{"formula": "thortveitite (Sc2Si2O7)", "sg": "C2/m", "case": "As substituting for Si, 1 in 8", "xc": "hybrid DFT (HSE06)", "lattice parameter a [angstrom]": 6.486, "b-axis length [angstrom]": 8.536, "c-axis lattice parameter [angstrom]": 4.759, "avg. dopant–NN distance (4 neighbors) [angstrom]": 1.789, "relative change in volume per atom [%]": 1.829}
{"formula": "triclinic In7P6As", "sg": "No. 1", "case": "neutral vacant indium site (site 1 of 7), supercell size: 28 atoms", "xc": "DFT (PBEsol)", "theoretical widest band gap in the vicinity of the Fermi level [eV]": 0.360, "theoretical occupied-unoccupied gap [eV]": 0.000}
{"formula": "tetragonal SrAg2Bi2", "sg": "No. 129", "xc": "hybrid DFT (HSE06)", "remark": "doubtful: it includes the strain energy of another functional's geometry", "E_form [eV per atom]": -0.41}
{"formula": "tetragonal CsBr2", "sg": "No. 139", "case": "(110) face, 3.4 Å thick layer", "xc": "MS1", "conduction band minimum below the vacuum level [eV]": 2.76}